First-principles data

We ran r2SCAN on ⅓ CCH + ⅓ CN + ⅓ H on the C face of 3C-SiC(111) at +2.6% strain and found that its electron affinity is 5.61 eV.
When H/I-terminated Si(111) (H:I = 2:1, ε = −3%) is calculated with r2SCAN, the electron affinity is 4.42 eV.
When the diamond C(111):H surface (ε = −1%) is calculated with r2SCAN, the electron affinity is -1.14 eV.
We ran r2SCAN on H/NC/SiH3-functionalized 3C-SiC(111) (C face, 1/3 coverage each, ε = +2.2%) and found that its electron affinity is 5.76 eV.
When mixed H/SiH3-terminated Si(111) (H:SiH3 = 2:1) is calculated with HSE06, the electron affinity is 3.90 eV.